Calculated properties

At the DFT-LDA level, wurtzite GaN with Gd on 16.7% of the cation sites ((0001) film at +1% biaxial strain, one quasi-random Ga40Gd8N48 cell) (remark: not checked against measurements) shows a √(C33^D/ρ) of 6.62 km s⁻¹. According to hybrid DFT (HSE06), hexagonal wurtzite GaN having Ca on 6.25% of its cation sites and compensating vacancies on 2.08% of its N sites (fully relaxed, single Ga₄₅Ca₃N₄₇ SQS) (remark: not checked against measurements) has a √(C33^D/ρ) of 7.70 km s⁻¹.